## F-exchanged α-quartz SiO<sub>2</sub>(0001) (9.7 geminal silanols per nm², 6.3 OH→F exchanges per nm²), one impact of a neutral 50 eV Ar atom, incident along the normal, on a line that passes 0.42 Å from F at the top and 1.70 Å from H 0.1 Å below the top, slab at 0 K
r2SCAN molecular dynamics results
remark: not checked against measurements; one trajectory, not a mean
exit angle of the reflected Ar (from the normal): 26 degrees
scattering angle of the reflected Ar (from its incident direction): 154 degrees

## pristine MgO(100), one impact of a neutral 15 eV Ar atom, incident along the normal, on a line that passes 1.09 Å from O at the top and 1.11 Å from Mg at the top, slab at 0 K
r2SCAN molecular dynamics results
remark: not checked against measurements; one trajectory, not a mean
exit angle of the reflected Ar (from the normal): 9 degrees
scattering angle of the reflected Ar (from its incident direction): 171 degrees